Compound  Space group  Method  Electron effective mass m* [m₀]
ordered Sn$_{0.375}$Si$_{0.625}$  P-43m  PBE  0.17